## non-crystalline In-Zn oxide of metal composition In:Zn = 1:5, O atom (bonded to 4 Zn; to 1 In and 4 Zn without the defect; 2.95 Å from the defect) at interstitial H (charge -1; as a hydroxyl; nearest metals Zn at 2.3 Å, Zn at 2.4 Å, Zn at 2.4 Å, Zn at 2.5 Å and In at 2.8 Å)
r2SCAN meta-GGA results
remark: not checked against measurements; a learned potential made the glass; it may ionize in a larger cell; metals trap two of the electrons, and in HSE06 such forms are almost never as stable as charge +1; without the cell's charged background, about 0.2 eV higher per unit of positive charge; with the core hole its sign may differ
initial-state contribution to the O 1s binding energy shift from the average over O atoms in the defect-free film: -0.05 eV
O 1s binding energy shift without final-state effects, relative to the same atom in the absence of the defect: -0.51 eV

## aqueous reaction Si(OSiH3)2(OH)-NHSiH3 + H3O⁺ (acid hydrolysis of the Si-N bond, silicon oxynitride cluster model), 3 extra explicit H2O, [etchant] = 1 M, associative pathway
B3LYP-D4/C-PCM results
remark: this method missed its lab check; ωB97M-V's Si-N barriers are far below those from measured etch rates
ΔG at 25 °C from the lower to the upper of the two points defining the ωB97M-V barrier: 53.7 kJ/mol

## gaseous BMe2(AsH3), name: (arsine)dimethylboron
PBE0-D3(BJ)//ωB97X-D3(BJ) results
remark: not checked against measurements; the neutral has a lower form
vertical ionization energy: 5.92 eV
IE_ad: 5.46 eV
adiabatic electron affinity (rearranged anion): 3.26 eV

## amorphous In-Ga-Zn-O (In:Ga:Zn = 5:1:6), O atom (bonded to 4 Zn at 1.95 to 2.03 Å), defect-free quenched configuration #1
r2SCAN meta-GGA results
remark: such values missed their lab check; a learned potential made the glass
¹⁷O quadrupolar coupling constant C_Q: -3.81 MHz
quadrupolar asymmetry parameter ηQ: 0.38

## a Si vacancy near the interface of Si3N4 on Si(001), 9.3 Å into the Si from interface 2, at a site bonded to 4 Si
HSE06 hybrid DFT results
remark: one site in one model; a nearby site is lower; a lower state of another sort isn't counted; the defect moves or rebonds away from this site; this method missed its lab check; includes rebonding
vertical (Franck–Condon) transition level from charge state 0 to -1, above EV of Si: 1.00 eV
E_rel (q: 0 → -1, after the vertical transition): 0.31 eV
vertical (Franck–Condon) transition level from charge state -1 to 0, above EV of Si: 0.37 eV
E_rel (q: -1 → 0, after the vertical transition): 0.33 eV
ΔQ between the relaxed geometries of charge states 0 and -1: 9.1 amu^½ Å

## polar orthorhombic Hf0.5Zr0.5O2 (space group Pca2_1) with 6.25% of the cations replaced by Ge and 6.25% by Ti, 0 GPa, Hf14Zr14Ge2Ti2O64 quasirandom supercell, single configuration
r2SCAN meta-GGA results
remark: not checked against measurements
cell length a: 5.318 Å
lattice constant b: 5.004 Å
lattice constant c: 5.057 Å

## substitutional Cu at a top-layer Si site of the Si-terminated tetragonal WSi2(112) surface
r²SCAN+rVV10 on rescaled rev-vdW-DF2 geometries results
remark: the same calculation in rev-vdW-DF2 missed its lab check on pure metals
reaction energy ΔE for host + Cu(s) → Cu-substituted host + Si(s): 0.67 eV
energy of segregation from the corresponding site 4.4 Å deep to this site (negative if favorable): -0.95 eV

## gaseous BiI3, name: bismuth triiodide
ωB97X-D3(BJ) results
harmonic wavenumber of normal mode 1 of 6 in order of increasing frequency: 51 cm-1
harmonic wavenumber of normal mode 2 of 6 in order of increasing frequency: 52 cm-1
harmonic wavenumber of normal mode 3 of 6 in order of increasing frequency: 67 cm-1
harmonic wavenumber of normal mode 4 of 6 in order of increasing frequency: 193 cm-1
harmonic wavenumber of normal mode 5 of 6 in order of increasing frequency: 194 cm-1
harmonic wavenumber of normal mode 6 of 6 in order of increasing frequency: 197 cm-1

## an extra K atom in hydrogenated amorphous carbon (a-C:H) with 36% H, charge 0, mean over cells' lowest sites
r2SCAN meta-GGA results
remark: not checked against measurements; the glass is a bond-switching model; the glass settled further in some cells; charge or spin leaves the guest in some cells; an electronic state is unsure
heat of solution relative to bulk K: 0.09 eV
insertion energy relative to an isolated K atom: -0.76 eV

## amorphous In-Ga-Zn-O (In:Ga:Zn = 1:3:6), Ga atom (with a share of the trapped electrons; neighbours O at 1.97, 1.97 and 1.98 Å; H at 1.88 Å; nearest metal Zn at 2.37 Å; 1.82 Å from the defect) at an O vacancy holding one H (charge -1; as H on metal; the missing O was bonded to 2 Ga and 1 Zn; nearest metals Ga at 1.8 Å, Zn at 2.0 Å, Ga at 2.4 Å, Zn at 2.5 Å and Zn at 3.1 Å)
HSE06 on r²SCAN geometries results
remark: such values missed their lab check; a learned potential made the glass; it may ionize in a larger cell; metals trap two of the electrons, and in HSE06 such forms are almost never as stable as charge +1
gallium-71 quadrupolar coupling C_Q: -20.5 MHz
quadrupolar asymmetry parameter ηQ: 0.14

## monoclinic ZrO2 [P21/c], interstitial H next to interstitial H, charge +1, spin 1/2, about C1 symmetry, nucleus: Zr with 7 O at 2.05 to 2.29 Å, 3.32 Å from the atom with the most spin
r²SCAN on HSE06 geometries results
remark: hardly checked against measurements for such a metal; this charge is never the stable one; much of the isotropic part may be the PAW potential's error; the isotropic part is numerically unsure by about 3 MHz; the orbital term is left out, and may be large; the isotropic part lacks core polarization; in a test radical the isotropic part was over 25% off the all-electron value
isotropic hyperfine parameter a for zirconium-91: 8.97 MHz

## a-Si3N4 surface bearing 4.3 NH2 groups and 4.3 NH groups per nm², full inhibitor layer of benzotriazole (bound by benzotriazole + NH2* → C6H4N3* + NH3), 3.4 molecules per nm² in a 1.16 nm² surface cell
rev-vdW-DF2//r²SCAN+rVV10 results
remark: r2SCAN+rVV10 missed its lab check on layers' densities and losses; one patch of a glass that a learned potential made; the slab has a lower form
mean reaction energy per molecule: -0.28 eV
adsorption reaction energy of the weakest-bound molecule in the layer (negative = exothermic): -0.01 eV

## gaseous CF2Br2, name: dibromodifluoromethane
r²SCAN-D4//ωB97X-D3(BJ) results
remark: this method's mean absolute error is over its lab check's limit
vertical ionization energy: 10.58 eV

## reaction Al(N(CH3)2)(EtCp)* → Al(N(CH3)2)* + (EtCp)* on Al-terminated RuAl(100)
harmonic transition-state theory on RPBE//rev-vdW-DF2 results
lg(k_fwd/s⁻¹) at 200 °C: 5.6
lg(k_fwd/s⁻¹) at 300 °C: 6.8
lg(k_fwd/s⁻¹) at 400 °C: 7.7
log10 of the backward rate constant in site⁻¹ s⁻¹ at 300 °C and unit coverages: 6.2

## NHN(a) → N2(a) + H(a) on the Rh(211) facet
r²SCAN+rVV10//rev-vdW-DF2 results
remark: the same calculation in rev-vdW-DF2 missed its lab check; the barrier may be far too high, as the path may not begin at the reactant's lowest pose; the slab's lower magnetic state isn't used
activation energy (Ea) relative to the adsorbed reactant state: 0.97 eV

## layered hexagonal (held flat) Al0.75Sc0.25N with La on 12.5% of the cation sites, stress-free, one quasi-random Al30Sc12La6N48 cell
r²SCAN+rVV10 results
ECN(Al): 4.3
mean bond length around Al: 1.974 Å
ECN(La): 4.8
mean bond length around La: 2.382 Å
ECN(Sc): 4.7
mean bond length around Sc: 2.133 Å